{"formula": "WCsAsO6", "sg": "Ima2, No. 46", "xc": "DFT (r2SCAN)", "mean Bader basin volume (Cs) [Å³]": 32.1, "mean Bader basin volume (W) [Å³]": 8.7, "mean Bader basin volume (As) [Å³]": 5.7, "mean Bader basin volume (O) [Å³]": 12.7}
{"formula": "ZnIn2Te4", "sg": "I-42m", "xc": "r²SCAN+rVV10", "mean Bader basin volume (Zn) [Å³]": 17.4, "mean Bader basin volume (In) [Å³]": 24.4, "mean Bader basin volume (Te) [Å³]": 42.2}
{"formula": "Nb5Te8", "sg": "C2/m", "xc": "r²SCAN+rVV10", "mean Bader basin volume (Nb) [Å³]": 16.1, "mean Bader basin volume (Te) [Å³]": 32.1}
{"formula": "BiCu3", "sg": "P-3m1, No. 164", "xc": "r²SCAN+rVV10", "mean Bader basin volume (Cu) [Å³]": 12.3, "mean Bader basin volume (Bi) [Å³]": 30.3}